Computed values

We ran HSE06 on r2SCAN+rVV10 geometries on vacancy-compensated Sr-doped Hf0.5Zr0.5O2 in the antipolar Pbca structure, 6.25% Sr on cation sites, 3.12% V_O on O sites (ε_xx = ε_yy = 0% referred to the polar phase's (001) plane, this phase's own lowest-energy orientation, one SQS realization, Hf15Zr15Sr2O62) (remark: not checked against measurements) and found that its highest occupied level relative to that of the polar Pca2_1 film, aligned at the anions is -0.11 eV and its E_CBM − E_CBM(polar Pca21 film), aligned at the anions is 0.23 eV. When tetragonal (P42/nmc) ZrO2 with Gd on 12.5% of the cation sites and compensating vacancies on 3.12% of the O sites (clamped to the polar phase's (001) plane at +2% biaxial strain, in its own lowest orientation, one quasi-random Zr28Gd4O62 cell) is calculated with HSE06 on r2SCAN+rVV10 geometries (remark: not checked against measurements; a more distorted form of the stress-free polar phase is lower; the tetragonal cell is distorted, and is tetragonal only on average; 4f levels left out), the highest occupied level relative to that of the polar Pca2_1 film, aligned at the anions is -0.03 eV and the E_CBM − E_CBM(polar Pca21 film), aligned at the anions is 0.39 eV. When the P21/c monoclinic phase of HfO2 with Be dopants at 3.12% of cation sites and charge-neutralizing O vacancies at 1.56% of sites (ε_xx = ε_yy = -2% referred to the polar phase's (111) plane, this phase's own lowest-energy orientation, one SQS realization, Hf31BeO63) is calculated with HSE06 on r2SCAN+rVV10 geometries (remark: not checked against measurements; the monoclinic phase is strongly distorted), the highest occupied level relative to that of the polar Pca2_1 film, aligned at the anions is -0.07 eV and the E_CBM − E_CBM(polar Pca21 film), aligned at the anions is 0.45 eV. When polar orthorhombic (Pca21) HfO2 with La on 6.25% of the cation sites and compensating vacancies on 1.56% of the O sites (clamped to the polar phase's (111) plane at -2% biaxial strain, in its own lowest orientation, one quasi-random Hf30La2O63 cell) is calculated with HSE06 on r2SCAN+rVV10 geometries (remark: not checked against measurements), the highest occupied level relative to that of the polar Pca2_1 film, aligned at the anions is -0.01 eV and the E_CBM − E_CBM(polar Pca21 film), aligned at the anions is 0.17 eV. When charge-compensated Ca-doped tetragonal HfO2 (P42/nmc) with Ca on 6.25% of cation sites and vacancies on 3.12% of O sites (ε_xx = ε_yy = -2% referred to the polar phase's (001) plane, this phase's own lowest-energy orientation, one SQS realization, Hf30Ca2O62) is calculated with HSE06 on r2SCAN+rVV10 geometries (remark: not checked against measurements; the tetragonal cell is distorted, and is tetragonal only on average), the highest occupied level relative to that of the polar Pca2_1 film, aligned at the anions is 0.12 eV and the E_CBM − E_CBM(polar Pca21 film), aligned at the anions is 0.64 eV. We ran HSE06 on r2SCAN+rVV10 geometries on the P21/c monoclinic phase of ZrO2 with La dopants at 6.25% of cation sites and charge-neutralizing O vacancies at 1.56% of sites (ε_xx = ε_yy = +2% referred to the polar phase's (111) plane, this phase's own lowest-energy orientation, one SQS realization, Zr30La2O63) (remark: not checked against measurements) and found that its highest occupied level relative to that of the polar Pca2_1 film, aligned at the anions is -0.10 eV and its E_CBM − E_CBM(polar Pca21 film), aligned at the anions is -0.02 eV. When the P21/c monoclinic phase of Hf0.5Zr0.5O2 with Ba dopants at 6.25% of cation sites and charge-neutralizing O vacancies at 3.12% of sites (ε_xx = ε_yy = -2% referred to the polar phase's (111) plane, this phase's own lowest-energy orientation, one SQS realization, Hf15Zr15Ba2O62) is calculated with HSE06 on r2SCAN+rVV10 geometries (remark: not checked against measurements), the highest occupied level relative to that of the polar Pca2_1 film, aligned at the anions is 0.02 eV and the E_CBM − E_CBM(polar Pca21 film), aligned at the anions is -0.07 eV. When vacancy-compensated Sr-doped ZrO2 in the antipolar Pbca structure, 6.25% Sr on cation sites, 3.12% V_O on O sites (ε_xx = ε_yy = 0% referred to the polar phase's (111) plane, this phase's own lowest-energy orientation, one SQS realization, Zr30Sr2O62) is calculated with HSE06 on r2SCAN+rVV10 geometries (remark: not checked against measurements), the highest occupied level relative to that of the polar Pca2_1 film, aligned at the anions is -0.06 eV and the E_CBM − E_CBM(polar Pca21 film), aligned at the anions is 0.18 eV. We ran HSE06 on r2SCAN+rVV10 geometries on the P21/c monoclinic phase of Hf0.5Zr0.5O2 with Be dopants at 3.12% of cation sites and charge-neutralizing O vacancies at 1.56% of sites (ε_xx = ε_yy = -2% referred to the polar phase's (001) plane, this phase's own lowest-energy orientation, one SQS realization, Zr16Hf15BeO63) (remark: not checked against measurements) and found that its highest occupied level relative to that of the polar Pca2_1 film, aligned at the anions is -0.02 eV and its E_CBM − E_CBM(polar Pca21 film), aligned at the anions is -0.21 eV. We ran HSE06 on r2SCAN+rVV10 geometries on polar orthorhombic (Pca21) HfO2 with Sc on 6.25% of the cation sites and compensating vacancies on 1.56% of the O sites (ε_xx = ε_yy = +1% referred to the polar phase's (001) plane, this phase's own lowest-energy orientation, one SQS realization, Hf30Sc2O63) (remark: not checked against measurements) and found that its highest occupied level relative to that of the polar Pca2_1 film, aligned at the anions is -0.01 eV and its E_CBM − E_CBM(polar Pca21 film), aligned at the anions is 0.02 eV. We ran HSE06 on r2SCAN+rVV10 geometries on the P21/c monoclinic phase of Hf0.5Zr0.5O2 with Sc dopants at 12.5% of cation sites and charge-neutralizing O vacancies at 3.12% of sites (ε_xx = ε_yy = -2% referred to the polar phase's (001) plane, this phase's own lowest-energy orientation, one SQS realization, Hf14Zr14Sc4O62) (remark: not checked against measurements; the polar phase is strongly distorted) and found that its highest occupied level relative to that of the polar Pca2_1 film, aligned at the anions is -0.16 eV and its E_CBM − E_CBM(polar Pca21 film), aligned at the anions is -0.36 eV. When polar o-phase (Pca21) ZrO2 containing uncompensated O vacancies at a site concentration of 1.56% (Zr32O63 supercell in its lowest-energy orientation, clamped to the 0% biaxially strained (111) plane of the polar phase) is calculated with HSE06 on r2SCAN+rVV10 geometries (remark: not checked against measurements), the highest occupied level relative to that of the polar Pca2_1 film, aligned at the anions is 0.00 eV and the E_CBM − E_CBM(polar Pca21 film), aligned at the anions is 0.00 eV.